DFT results

## Pb3Ti3WO12 in R3
CHGNet 0.3.0 (machine-learned potential) results
lowest zone-centre optic mode frequency (negative when imaginary): 39.98 cm^-1

## BrCu2N2Nb in P-6m2, +4.5% (10-10) biaxial strain, out-of-plane dimension fixed
DFT-LDA results
⟨dNN⟩: 2.127 Å
shortest center-to-vertex distance in the Br coordination polyhedron: 2.549 Å
longest Br bond length in the first coordination shell: 2.549 Å